DFT results

[r2SCAN meta-GGA] KF in Pm-3m: a = 3.178 Å
[r2SCAN meta-GGA] Ti2AlN MAX phase, Nb replacing Ti, 1 out of 16: a = 2.979 Å, c lattice constant = 13.67 Å, average nearest-neighbor distance at the 3-coordinate dopant site = 2.156 Å, relative change in mean atomic volume = 0.446 %
[r2SCAN meta-GGA] ordered Sb2Se1.5Te1.5, Sn replacing Sb (site 1 of 4) in a sheet, doped with 25% tin: a = 4.156 Å, b lattice parameter = 7.206 Å, geometric thickness (center to center of the outermost atoms) = 7.152 Å, average nearest-neighbor distance at the 6-coordinate dopant site = 2.937 Å, ΔA_atom/A_atom = -0.437 %
[DFT (PBEsol)] YScInN3 in Imm2, C substituting for N (site 2 of 3), 1 in 15: a = 3.324 Å, b lattice parameter = 4.719 Å, c lattice constant = 9.811 Å, average nearest-neighbor distance at the 6-coordinate dopant site = 2.348 Å, relative change in mean atomic volume = 0.821 %
[r2SCAN meta-GGA] Co4Si5 in P21/m: a = 5.534 Å, b lattice parameter = 3.377 Å, c lattice constant = 11.61 Å
[DFT (PBEsol)] Mg5PdAg4, (101)-oriented film, around 13 Å thick, {510} surface in the parent cubic setting: a = 3.237 Å, b lattice parameter = 16.77 Å, mean nearest-neighbour distance = 2.766 Å, geometric thickness (center to center of the outermost atoms) = 11.89 Å
[r2SCAN meta-GGA] W2Ru2Cu3Ni in Fmmm: a = 7.127 Å, b lattice parameter = 7.343 Å, c lattice constant = 7.952 Å, mass per unit volume = 13.07 g cm⁻³, mean nearest-neighbour distance = 2.558 Å, mean Ru–neighbor distance (12 nearest neighbors) = 2.645 Å
[r2SCAN meta-GGA] YTaGe in I4/mmm: a = 4.012 Å, c lattice constant = 15.73 Å
[r2SCAN meta-GGA] Co2ZrSi2 in I4/mmm, Bi replacing Zr, 1 out of 5: a = 3.767 Å, c lattice constant = 9.605 Å, average nearest-neighbor distance at the 16-coordinate dopant site = 3.003 Å, relative change in mean atomic volume = 2.636 %
[HSE06 hybrid DFT] Ba3NiO4 in R-3c: a = 7.835 Å, c lattice constant = 16.64 Å
[DFT (PBEsol)] Fe3Ge in Fm-3m, Pt replacing Fe (next to 8 Fe), doped with 4.17% platinum: a = 5.663 Å, average nearest-neighbor distance at the 8-coordinate dopant site = 2.500 Å, relative change in mean atomic volume = 1.662 %
[r2SCAN meta-GGA] Ca2RhPt3Si4 in C222, Zn replacing Si (site 3 of 3), 1 out of 12: a = 5.827 Å, b lattice parameter = 5.834 Å, c lattice constant = 10.12 Å, average nearest-neighbor distance at the 5-coordinate dopant site = 2.560 Å, relative change in mean atomic volume = 0.908 %
[r2SCAN+rVV10] SnS2 in R-3m, Mn substituting for Sn (site 2 of 2), 1 in 12: a = 3.643 Å, c lattice constant = 53.34 Å, average nearest-neighbor distance at the 6-coordinate dopant site = 2.411 Å, relative change in mean atomic volume = -1.658 %
[r2SCAN meta-GGA] Zr2Ni12Si7 in P-3, As replacing Si (6-fold site), 1 out of 14: a = 9.156 Å, c lattice constant = 3.557 Å, average nearest-neighbor distance at the 6-coordinate dopant site = 2.303 Å, relative change in mean atomic volume = 0.605 %
[r2SCAN meta-GGA] CdZr3 in Fmmm: a = 6.195 Å, b lattice parameter = 6.197 Å, c lattice constant = 9.226 Å, mass per unit volume = 7.240 g cm⁻³, mean nearest-neighbour distance = 3.097 Å, mean Cd–neighbor distance (12 nearest neighbors) = 3.153 Å
[r2SCAN meta-GGA] wurtzite ZnSe in P63mc, Mn substituting for Zn, 1 in 18: a = 4.008 Å, c lattice constant = 6.584 Å, average nearest-neighbor distance at the 4-coordinate dopant site = 2.519 Å, relative change in mean atomic volume = 0.628 %
[r2SCAN meta-GGA] MoPt2Ge3 in Pmc21: a = 3.618 Å, b lattice parameter = 9.394 Å, c lattice constant = 5.625 Å, mass per unit volume = 12.23 g cm⁻³, mean nearest-neighbour distance = 2.503 Å, smallest interatomic separation = 2.462 Å
[r2SCAN meta-GGA] ordered InP0.375As0.625 in R3m: a = 4.265 Å, c lattice constant = 83.63 Å
[r2SCAN meta-GGA] MgYAlGe2 in P3m1: a = 4.264 Å, c lattice constant = 6.908 Å
[r2SCAN meta-GGA] NbMo3As6 in Cm: a = 13.32 Å, b lattice parameter = 3.332 Å, c lattice constant = 9.666 Å
[r2SCAN meta-GGA] CsMoTeO6 in P312: a = 5.346 Å, c lattice constant = 6.611 Å, mass per unit volume = 4.591 g cm⁻³, mean nearest-neighbour distance = 2.080 Å, smallest interatomic separation = 1.947 Å
[r2SCAN meta-GGA] Cs6OTe2 in P-3: a = 8.242 Å, c lattice constant = 6.615 Å
[HSE06 hybrid DFT] MgO2 in Pa-3, Co substituting for Mg, 1 in 16: a = 4.834 Å, average nearest-neighbor distance at the 6-coordinate dopant site = 2.085 Å, relative change in mean atomic volume = 0.056 %
[r2SCAN meta-GGA] MgSc4AgZn2 in R-3m, Hg replacing Ag, doped with 25% mercury: a = 4.831 Å, c lattice constant = 23.72 Å, average nearest-neighbor distance at the 8-coordinate dopant site = 2.941 Å, relative change in mean atomic volume = 0.526 %
[r2SCAN+D3(BJ)] Hf4ZrS2Se8 in P3m1, Ta replacing Hf (site 4 of 4), 1 out of 12: a = 3.714 Å, c lattice constant = 30.67 Å, average nearest-neighbor distance at the 6-coordinate dopant site = 2.611 Å, relative change in mean atomic volume = -1.031 %
[r2SCAN+rVV10] PtTeSe4 in P-1: a = 3.798 Å, b lattice parameter = 6.328 Å, c lattice constant = 6.588 Å, mass per unit volume = 7.155 g cm⁻³, mean nearest-neighbour distance = 2.577 Å, mean Se–neighbor distance (3 nearest neighbors) = 2.666 Å
[r2SCAN+D3(BJ)] Hf4ZrS5Se5 in Cm, Bi replacing Se (site 5 of 5), 1 out of 10: a = 13.90 Å, b lattice parameter = 3.679 Å, c lattice constant = 14.21 Å, average nearest-neighbor distance at the 3-coordinate dopant site = 3.034 Å, relative change in mean atomic volume = 1.472 %
[DFT (PBEsol)] Y2Ni6B, (111)-oriented film, ~9 Å thick, indexed on the ordered crystal's axes: a = 5.462 Å, mean nearest-neighbour distance = 2.145 Å, geometric thickness (center to center of the outermost atoms) = 7.208 Å
[r2SCAN meta-GGA] Au3Al in Fmmm: a = 5.673 Å, b lattice parameter = 5.664 Å, c lattice constant = 8.329 Å, mass per unit volume = 15.34 g cm⁻³, mean nearest-neighbour distance = 2.832 Å, mean Au–neighbor distance (12 nearest neighbors) = 2.871 Å
[rVV10] BiSeCl in P2_1/m: a = 5.985 Å, b lattice parameter = 4.171 Å, c lattice constant = 7.292 Å, mass per unit volume = 5.901 g cm⁻³, mean nearest-neighbour distance = 2.906 Å, mean Bi–neighbor distance (6 nearest neighbors) = 2.933 Å
[DFT (PBEsol)] Ag2GeS3 in Cc: a = 6.700 Å, b lattice parameter = 12.09 Å, c lattice constant = 6.656 Å
[r2SCAN meta-GGA] AuCu2Zn in Pmmm, Ga replacing Cu, 1 out of 16: a = 2.827 Å, b lattice parameter = 3.457 Å, c lattice constant = 5.593 Å, average nearest-neighbor distance at the 12-coordinate dopant site = 2.720 Å, relative change in mean atomic volume = 0.766 %